Simulation summary

r2SCAN+SOC predicts that a neutral Ir vacancy (next to 2 Ir, 8 Nb and 2 Rh) in Nb4Ir3Rh in Pmmm (32-atom cell) has a N(E) within ~0.4 eV of E_F of 0.824 states/eV per atom.

HSE06 predicts that the point defect Si_Ge (4-fold site) in calcium copper zinc germanide Ca2CuZn4Ge3 in C222, No. 21 (sublattice concentration 1/9) has a N(E) within ~0.4 eV of E_F of 0.216 states/eV per atom.

GAM predicts that Ge1 Mo1 Si3 W1 in Cmcm, No. 63 has a N(E) within ~0.4 eV of E_F of 0.150 states/eV per atom.

PBEsol predicts that the point defect Ba_La in lanthanum palladium silicide LaPdSi in P2_13, No. 198 (doped with 12.5% barium) has a N(E) within ~0.4 eV of E_F of 0.567 states/eV per atom.

PBEsol predicts that FePt4Ni3 intermetallic in I4/mmm, No. 139 has a N(E) within ~0.4 eV of E_F of 1.173 states/eV per atom, a near-E_F spin polarization of -31.04 % and a maximum local spin moment of 3.111 μB.

r²SCAN predicts that the neutral point defect V_Se (next to 3 Ag, 2 As and 1 Sn) in Ag2 As1 Se4 Sn1 in P1, No. 1 (32-atom supercell) has a N(E) within ~0.4 eV of E_F of 0.271 states/eV per atom.

r²SCAN gives the neutral point defect V_Ni in strontium manganese nickel germanide SrMnNiGe2 in I-4m2, No. 119 (25-atom supercell) a N(E) within ~0.4 eV of E_F of 0.487 states/eV per atom, a near-E_F spin polarization of 20.72 %, a M_tot per cell of 16.69 μB and a maximum local spin moment of 3.662 μB.

PBEsol gives the point defect Co_Ni in YNi3Cu2 intermetallic in P6/mmm, No. 191 (sublattice concentration 1/18) a N(E) within ~0.4 eV of E_F of 0.812 states/eV per atom, a near-E_F spin polarization of -8.39 %, a M_tot per cell of 1.462 μB and a maximum local spin moment of 1.029 μB.

PBEsol gives the neutral point defect V_Cu in magnesium copper oxide MgCuO2 in Cmme, No. 67 (32-atom supercell) a N(E) within ~0.4 eV of E_F of 0.313 states/eV per atom.

LDA gives Ti5Co2 in P-1 a N(E) within ~0.4 eV of E_F of 1.129 states/eV per atom.

PBEsol predicts that the point defect Ag_Ir in TiIr2Al8 intermetallic in Immm, No. 71 (sublattice concentration 1/6) has a N(E) within ~0.4 eV of E_F of 0.267 states/eV per atom.

PBEsol predicts that C13 F2 Hf3 Mo3 Zr9 in P1, No. 1 (well-separated dopants) has a N(E) within ~0.4 eV of E_F of 0.264 states/eV per atom.

r2SCAN+rVV10 predicts that Zr2ScIr6Co3 intermetallic in C2/m, No. 12 has a N(E) within ~0.4 eV of E_F of 0.794 states/eV per atom, a near-E_F spin polarization of -14.24 % and a maximum local spin moment of 2.048 μB.

PBEsol gives the point defect Cr_Ta in rock-salt TaC (sublattice concentration 1/16) a N(E) within ~0.4 eV of E_F of 0.352 states/eV per atom, a near-E_F spin polarization of 7.31 % and a maximum local spin moment of 1.541 μB.

AM05 predicts that the point defect Ga_B (next to 3 As and 1 P) in As1 B3 In3 P5 in P3m1, No. 156 (sublattice concentration 1/9) has a N(E) within ~0.4 eV of E_F of 0.106 states/eV per atom.

rVV10 gives the platinum selenide Pt3Se4 in R-3m, No. 166 a N(E) within ~0.4 eV of E_F of 0.374 states/eV per atom.